Simulation summary

otherwise H-covered Si(110), reaction AsH2C(CH3)3(g) → AsHC(CH3)3* + H* (dissociative adsorption) at two bonded surface atoms (bare Si and bare Si), 1.25 nm² cell by transition-state theory on RPBE//r2SCAN+rVV10 (remark: r2SCAN+rVV10 missed its lab check on barriers) -> log10(k/s⁻¹) from the adsorbed state at 400 °C 10.4
α-cristobalite SiO2(101) with 4.9 single silanols per nm², reaction O-TaCl4* + AlMe3 → O-TaMeCl3* + AlMe2Cl (ligand swap with a co-reactant; following O-H* + TaCl5 → O-TaCl4* + HCl; the grafted Ta is bonded to one O and one OH of the surface), 1.63 nm² cell by transition-state theory on ωB97M-V//r2SCAN+rVV10 (remark: not checked against measurements; the products lie above the transition state) -> log10(k/s⁻¹) from the adsorbed state at 100 °C 9.7, log10(k/s⁻¹) from the adsorbed state at 200 °C 10.2, log10(k/s⁻¹) from the adsorbed state at 300 °C 10.5, log10(k/s⁻¹) from the adsorbed state at 400 °C 10.7
otherwise clean Si0.5Ge0.5(001)-2×1, strained to the lattice of Si (−2.0%), reaction H* + H* → H2(g) (recombinative desorption) at neighbouring atoms of two dimers in one row (Ge-H and Ge-H), 2.36 nm² cell by transition-state theory on RPBE//r2SCAN+rVV10 (remark: r2SCAN+rVV10 missed its lab check on barriers; a state with two lone dangling bonds may have a lower, spin-polarized form; one random arrangement of the alloy) -> log₁₀ of the first-order rate constant for barrier crossing at 400 °C, in s⁻¹ 4.8, log₁₀ of the first-order rate constant for barrier crossing at 600 °C, in s⁻¹ 6.7, log₁₀ of the first-order rate constant for barrier crossing at 800 °C, in s⁻¹ 8.0, log₁₀ of the first-order rate constant for barrier crossing at 1000 °C, in s⁻¹ 8.8